CoNi2AgAl4 (space group Pmmm); PBE; density of states within about 0.2 eV of the Fermi level 0.449 states/eV per atom; spin polarisation near the Fermi level -15.97 %; largest spin moment on one atom 0.606 μB